{"compound": "Co2CuSi2", "space_group": "P4/mbm", "method": "HSE12", "N(E) within ~0.4 eV of E_F [states/eV per atom]": 0.186}
{"compound": "ordered Ba0.5Sr0.5Pt4B", "space_group": "P6/mmm", "system": "neutral Pt on the B site, 36 atoms per supercell", "method": "r²SCAN", "N(E) within ~0.4 eV of E_F [states/eV per atom]": 0.500}
{"compound": "WC-type niobium mononitride", "space_group": "P-6m2", "method": "OFR2", "N(E) within ~0.4 eV of E_F [states/eV per atom]": 0.142}
{"compound": "Hf2FeCu", "space_group": "Fm-3m", "method": "r²SCAN", "N(E) within ~0.4 eV of E_F [states/eV per atom]": 0.672, "near-E_F spin polarization [%]": -6.86, "maximum spin magnetic moment on a single atom [μB]": 1.528}
{"compound": "Ti2Zr2MoC5", "space_group": "R3m", "system": "neutral Ti on the Zr site (site 1 of 2), 40 atoms per supercell", "method": "HSE06", "N(E) within ~0.4 eV of E_F [states/eV per atom]": 0.171}
{"compound": "Sr2Ru3O8", "space_group": "C2/m", "method": "GGA-PBEsol", "N(E) within ~0.4 eV of E_F [states/eV per atom]": 0.698, "near-E_F spin polarization [%]": -10.60, "maximum spin magnetic moment on a single atom [μB]": 0.649}
{"compound": "NbMoCr3C2", "space_group": "Cm", "method": "OFR2", "N(E) within ~0.4 eV of E_F [states/eV per atom]": 0.669, "ΔE_mix vs. C2/m Mo2Cr3C2 and C2/m Nb2Cr3C2 [meV/atom]": 3.934}
{"compound": "ordered Ba0.875Ca0.125", "space_group": "Fm-3m", "method": "MS-PBEl", "N(E) within ~0.4 eV of E_F [states/eV per atom]": 1.695}